DFT results

- ordered Sc0.5Al0.5N (P3m1, #156), point defect S_N (site 3 of 6), sublattice concentration 1/18: DFT (PBE) total spin magnetic moment of the cell 1 Bohr magnetons, maximum spin magnetic moment on a single atom 0.174 Bohr magnetons
- Li5NCl2 (R-3m, #166), point defect Si_N, sublattice concentration 1/4: DFT (r2SCAN) (remark: doubtful: the moment doesn't fit the electron count, so bands are partly filled on this k-mesh) total spin magnetic moment of the cell 0.778 Bohr magnetons, maximum spin magnetic moment on a single atom 0.178 Bohr magnetons
- β-trisilicon tetranitride, neutral point defect V_N (site 2 of 2), 28-atom supercell: PBE+D3 (remark: doubtful) total spin magnetic moment of the cell 0.500 Bohr magnetons, maximum spin magnetic moment on a single atom 0.178 Bohr magnetons
- LiScCoH5 (lithium scandium cobalt hydride) (P4/nmm, #129), point defect Ti_Sc, sublattice concentration 1/4: PBE0 (remark: doubtful) total spin magnetic moment of the cell 1 Bohr magnetons
- La5YO9 (Cm), neutral La vacancy (site 1 of 5), 45-atom cell: DFT (r2SCAN) total spin magnetic moment of the cell 3 Bohr magnetons, maximum spin magnetic moment on a single atom 0.764 Bohr magnetons
- MgZn5O6 (magnesium zinc oxide) (Cm, #8), point defect Cu_Zn (site 5 of 5), sublattice concentration 1/15: revPBE+D3(BJ) total spin magnetic moment of the cell 1 Bohr magnetons, maximum spin magnetic moment on a single atom 0.569 Bohr magnetons
- perovskite KZnF3 (Pm-3m), neutral F interstitial, 35-atom cell: r2SCAN+D3(BJ) total spin magnetic moment of the cell 1 Bohr magnetons, maximum spin magnetic moment on a single atom 0.079 Bohr magnetons
- ordered Sn0.2Si0.8C (R3m, #160), neutral point defect C_i, 30-atom supercell: PW91 total spin magnetic moment of the cell 2 Bohr magnetons, maximum spin magnetic moment on a single atom 0.237 Bohr magnetons
- TaNbCo4 (F-43m), Ni substituting for Co, 1 in 16: DFT (PBEsol) (remark: doubtful) total spin magnetic moment of the cell 0.561 Bohr magnetons
- ordered CdSe0.5Te0.5 (P3m1, #156), point defect Sb_Se (site 3 of 3), sublattice concentration 1/9: DFT (PBE) (remark: doubtful: the moment doesn't fit the electron count, so bands are partly filled on this k-mesh) total spin magnetic moment of the cell 0.556 Bohr magnetons, maximum spin magnetic moment on a single atom 0.081 Bohr magnetons
- diamond cubic elemental silicon, neutral point defect Cu_i, 32-atom supercell: DFT (PBE) (remark: doubtful) total spin magnetic moment of the cell 0.276 Bohr magnetons, maximum spin magnetic moment on a single atom 0.023 Bohr magnetons
- ordered In0.5Ga0.5Se (P-6m2, #187), point defect Zn_In, sublattice concentration 1/8: PBE+D3(BJ) (remark: doubtful: the moment doesn't fit the electron count, so bands are partly filled on this k-mesh) total spin magnetic moment of the cell 0.543 Bohr magnetons, maximum spin magnetic moment on a single atom 0.021 Bohr magnetons
- Sc2InN3 (scandium indium nitride) (P-3m1, #164), neutral point defect V_Sc (site 1 of 2), 36-atom supercell: DFT (PBE) (remark: doubtful: the moment doesn't fit the electron count, so bands are partly filled on this k-mesh) total spin magnetic moment of the cell 1.691 Bohr magnetons, maximum spin magnetic moment on a single atom 0.237 Bohr magnetons
- strontium titanium trioxide (P4/mmm, #123), neutral point defect V_Sr, +1.5% biaxial strain in the (001) plane, 30-atom supercell: PBEsol+U (remark: doubtful) total spin magnetic moment of the cell 0.434 Bohr magnetons, maximum spin magnetic moment on a single atom 0.044 Bohr magnetons
- boron monophosphide, point defect S_P in a sheet, sublattice concentration 1/16: DFT (PBEsol) (remark: doubtful: the moment doesn't fit the electron count, so bands are partly filled on this k-mesh) total spin magnetic moment of the cell 0.501 Bohr magnetons, maximum spin magnetic moment on a single atom 0.028 Bohr magnetons
- GaAl2N3 (gallium aluminum nitride) (R3, #146), point defect Sn_Ga (site 1 of 2), sublattice concentration 1/8: DFT (r2SCAN) total spin magnetic moment of the cell 0.926 Bohr magnetons, maximum spin magnetic moment on a single atom 0.146 Bohr magnetons